Experimentally, unstrained In2S3 (I41/amd) has a band gap of 2.1 eV. tetragonal In₂S₃ (indium sulphide) in #141 (ε_biax = -1.5% in the (001) plane, all other strains zero) was studied in DFT-LDA, where its calculated electronic band gap equals 1.1 eV. Within DFT-LDA, orthorhombic InScYN₃ in #44 (remark: doubtful: it includes the strain energy of another functional's geometry) is found to have a formation enthalpy of -1.4 eV/atom. Within DFT (PBEsol), tetragonal Ni₃PdCo₃Fe in #115 (-1.2% uniaxial strain parallel to [001]) is found to have a near-Fermi-level density of states (DOS, window half-width ≈ 0.2 eV) of 1.117 states/eV per atom, a spin polarisation of the electronic states near the Fermi level of -69.09 % and a max. atomic spin moment ms of 2.576 Bohr magnetons. Experimentally, unstrained SiC (phase not stated) has an electron mass of 0.6 m_e (mean value). Within GFN1-xTB (tight binding), 27R-SiC in R3m (+3% biaxial strain in the (0001) plane) is found to have an electron band mass of 0.61 m_0. hexagonal SbNbS₄ in #187 was studied in PBE+D3(BJ), where its lowest optical phonon frequency at Γ (imaginary shown as negative) equals 24.66 cm-1. Within PET-OMat-S (machine-learned potential), B2 RuTi in #221 (+2.4% uniaxial strain parallel to [110]) (remark: without LO-TO splitting) is found to have a top zone-centre optical mode of 217 cm-1. monoclinic Pt₃Se₂Te₄ in #8 was studied in r2SCAN+D3(BJ), where its volume per atom equals 23 A^3/atom. tetragonal AlTi₂La₃O₉ in #123 (+1% equibiaxial strain in (100)) was studied in r2SCAN meta-GGA, where its calculated electronic band gap equals 0.0 eV. Mg2SSe in R3m was studied in LAK, where its calculated electronic band gap equals 3.8 eV. monoclinic GeSi₂O₆ in #5 was studied in DFT (PBEsol), where its minimum distance from Ge to its nearest neighbors equals 1.740 Å and its maximum distance from Ge to its first-shell neighbors equals 1.743 Å. orthorhombic AlInPAs in #25 (+1% uniaxial strain parallel to [100]) was studied in PBEsol+D3(BJ), where its hole eff. mass (directional harmonic avg.) equals 0.177 m_0. Fe9NiPtPd in Pm was studied in DFT (PBEsol), where its near-Fermi-level density of states (DOS, window half-width ≈ 0.4 eV) equals 1.010 states/eV per atom, its spin polarisation of the electronic states near the Fermi level equals -47.36 % and its max. atomic spin moment ms equals 2.722 Bohr magnetons. Within rev-vdW-DF2, trigonal Bi₂MnSe₄ is found to have a calculated electronic band gap of 0.5 eV. Within GFN1-xTB (tight binding), orthorhombic Ni₂CoSi₆ in #71 (+1% uniaxial strain parallel to [100]) is found to have a volume per atom of 14 A^3/atom. Within rev-vdW-DF2, 1T-HfSe2 in P-3m1 is found to have an elastic stiffness coefficient c33 of 38.79 GPa and an elastic stiffness coefficient c44 of 11.27 GPa. hexagonal RuHfB in #189 (cell parameters taken from HfFeB) was studied in DFT (PBEsol), where its average distance from each atom to its closest neighbor equals 2.311 Å and its avg. NN distance at the Ru site (12 neighbors) equals 2.540 Å.